DFT results

formula & system & functional & remark & ΔE$_{bulk}$ of the parent crystal at the same strain vs. the strain-free m-phase (P21/c) [meV per cation] \\
\hline
free-standing (011) slab of polar orthorhombic (Pca21) ZrO$_{2}$ with 8 cation layers & polar direction c, strained -3% along both in-plane directions, no surface passivation & PBEsol on r2SCAN+rVV10 geometries & not checked against measurements & 108.6 \\
a free-standing (101) film of 8 cation layers cut from polar orthorhombic (Pca21) Hf0.5Zr0.5O2 & polar axis c, Hf and Zr in alternate planes, at -3% biaxial strain, bare & PBEsol on r2SCAN+rVV10 geometries & not checked against measurements & 124.4 \\